With PBE, we obtain for Ge$_3$C [P6$_3$mc, #186] a lattice constant a of 3.657 Å, a lattice constant c of 12.32 Å, a density of 5.353 g/cm³, a mean distance to the nearest neighbour of 2.145 Å and a shortest distance between two atoms of 2.012 Å.
With PBE+D3(BJ), we obtain for I substituting for Te in ZrTe$_2$ [P$\bar{3}$m1, #164] (under +1% of biaxial strain in the (0001) plane, 12.5% I) a lattice constant a of 3.904 Å, a lattice constant c of 6.604 Å, a mean distance from the doped site to its 3 nearest neighbours of 2.962 Å and a change in volume per atom of 1.322 %.
Experimentally, FeCr2S4 (Fd-3m) has a = 9.97 Å (spinel). Calculations on FeCr$_2$S$_4$ [Fd$\bar{3}$m, #227] with PBEsol yield a lattice constant a of 9.696 Å.
Calculations on tetragonal Ba2TiMoO6 [P4/mmm] with PBEsol yield a lattice constant a of 3.990 Å and a lattice constant c of 8.055 Å.
Calculations on Cd substituting for Au (5-fold site) in ThAu$_2$Al$_2$ [Cmme, #67] (1 in 12) with r2SCAN yield a lattice constant a of 6.216 Å, a lattice constant b of 6.244 Å, a lattice constant c of 10.46 Å, a mean distance from the doped site to its 5 nearest neighbours of 2.670 Å and a change in volume per atom of 0.862 %.
Calculations on BiSbTe3 [P2/m] with PBE+D3(BJ) yield a lattice constant a of 7.509 Å, a lattice constant b of 4.325 Å, a lattice constant c of 10.36 Å, a density of 7.258 g/cm³, a mean distance to the nearest neighbour of 3.053 Å and a β of the conventional cell of 104.0 °.
Calculations on SnPb$_3$C$_2$Ge$_2$ [P3m1, #156] with PBE yield a lattice constant a of 4.114 Å, a lattice constant c of 13.78 Å, a density of 7.479 g/cm³, a mean distance to the nearest neighbour of 2.449 Å and a shortest distance between two atoms of 2.311 Å.
With PBE, we obtain for N substituting for C (next to 2 C and 2 Si) in SiC [Cm] (1 in 15) a lattice constant a of 10.44 Å, a lattice constant b of 3.127 Å, a lattice constant c of 7.751 Å, a mean distance from the doped site to its 4 nearest neighbours of 2.146 Å and a change in volume per atom of 2.469 %.
With PBEsol, we obtain for TaWSi$_4$ [Cmmm, #65] a lattice constant a of 4.574 Å, a lattice constant b of 7.978 Å and a lattice constant c of 4.575 Å.
Calculations on Ta$_2$AsP [Imm2, #44] with LDA yield a lattice constant a of 3.328 Å, a lattice constant b of 3.366 Å, a lattice constant c of 11.37 Å, a density of 12.20 g/cm³, a mean distance to the nearest neighbour of 2.520 Å and a shortest distance between two atoms of 2.493 Å.
Calculations on In substituting for Sn in Rh$_2$Sn [Pnma, #62] (25% In) with PBEsol yield a lattice constant a of 5.511 Å, a lattice constant b of 4.164 Å, a lattice constant c of 8.078 Å, a mean distance from the doped site to its 10 nearest neighbours of 2.747 Å and a change in volume per atom of -0.278 %.
Calculations on Se substituting for P in Mg$_3$P$_2$ [Pn$\bar{3}$m, #224] (25% Se) with r2SCAN yield a lattice constant a of 6.048 Å, a mean distance from the doped site to its 6 nearest neighbours of 2.804 Å and a change in volume per atom of 2.681 %.